formula & symmetry & theory & absorption of a small sphere in water (400 to 700 nm) [μm²/μm³] & absorption of a small sphere in water (700 to 1350 nm) [μm²/μm³] \\
\hline
La$_{3}$Pt$_{4}$Ge$_{2}$ & #12 & r2SCAN meta-GGA & 19 & 5.8 \\
ThCoC$_{2}$ & #38 & r2SCAN meta-GGA & 13 & 5.0 \\
BaRh$_{2}$AsP & #107 & r2SCAN meta-GGA & 17 & 9.6 \\
Ag7Au & Fm-3m & r2SCAN meta-GGA & 51 & 0.45 \\
Sc3RhIn2 & Cmmm & r2SCAN meta-GGA & 15 & 6.6 \\
FeBe$_{5}$ & #216 & r2SCAN meta-GGA & 14 & 5.5 \\
Y$_{4}$GaS$_{3}$ & #139 & r2SCAN meta-GGA & 24 & 8.5 \\
LaPdSn3 & Cmmm & r2SCAN meta-GGA & 15 & 4.5 \\
Y$_{5}$MgIn$_{6}$ & #71 & r2SCAN meta-GGA & 15 & 6.0 \\
Ca$_{3}$Mg$_{2}$Ag$_{4}$ & #12 & r2SCAN meta-GGA & 36 & 3.7 \\
Ca2ScPd5Zn2 & P4/mbm & r2SCAN meta-GGA & 29 & 4.5 \\
CaNb$_{3}$S$_{6}$ & #182 & r2SCAN meta-GGA & 6.4 & 0.55 \\
MgRhSi$_{3}$ & #44 & r2SCAN meta-GGA & 12 & 3.7 \\
SrAu$_{10}$In$_{2}$ & #69 & r2SCAN meta-GGA & 24 & 2.8 \\
LaYPdPt & Amm2 & r2SCAN meta-GGA & 17 & 8.8 \\
Sr3TcN3 & R-3 & r2SCAN meta-GGA & 13 & 8.5 \\
La$_{2}$NiZn$_{5}$ & #63 & r2SCAN meta-GGA & 18 & 4.2 \\
Ru$_{2}$HfIn & #123 & r2SCAN meta-GGA & 9.5 & 7.3 \\
La$_{2}$Rh$_{4}$SnGe$_{3}$ & #115 & r2SCAN meta-GGA & 19 & 6.3 \\
MoZn5 & Cmmm & r2SCAN meta-GGA & 10 & 4.9 \\
MgZnSn & P63mc & r2SCAN meta-GGA & 6.2 & 2.6 \\
BaCuBiSb & P4/nmm & r2SCAN+rVV10 & 23 & 3.9 \\
HfRuSn & #189 & r2SCAN meta-GGA & 7.6 & 2.4 \\
Sc$_{3}$IrSi$_{3}$ & #12 & r2SCAN meta-GGA & 13 & 7.2 \\
Ba$_{2}$ZnIn$_{3}$Ga$_{4}$ & #115 & r2SCAN meta-GGA & 12 & 5.5 \\
TiNb$_{5}$ & #12 & r2SCAN meta-GGA & 14 & 3.5 \\
BaIr$_{6}$Al$_{12}$ & #166 & r2SCAN meta-GGA & 14 & 9.9 \\
Ge$_{5}$SbTe$_{4}$ & #139 & r2SCAN+rVV10 & 5.7 & 1.3 \\
Rh$_{5}$PdZn$_{6}$ & #65 & r2SCAN meta-GGA & 19 & 7.5 \\
La$_{3}$FeSn & #221 & r2SCAN meta-GGA & 12 & 5.3 \\
CaMg$_{2}$In$_{5}$ & #139 & r2SCAN meta-GGA & 8.2 & 1.8 \\
YZrAu$_{2}$ & #38 & r2SCAN meta-GGA & 23 & 5.6 \\